Calculated properties

thermal ALD of Rh on Rh(111) from [RhCl(CO)2]2, then chd, doses: 10 Pa for 2 s then 100 Pa for 10 s, with 5 s purges, chd: 1,3-cyclohexadiene by a mean-field microkinetic model on optB88-vdW//rev-vdW-DF2 (worse than guessing on published processes) (remark: this model missed its lab check; the model has no sink for the precursor's carbon, so any that stays limits growth; self-limited growth) -> net Rh growth per cycle (100 °C) 0.53 atoms/nm²